| Crystal | Space group | Method | Density of states within about 0.2 eV of the Fermi energy [states/eV per atom] | Spin polarization near the Fermi level [%] | Maximum local spin moment [μ_B] |
|---|---|---|---|---|---|
| UAgP2 | I4/mmm | HISS | 0.258 | 57.39 | 1.937 |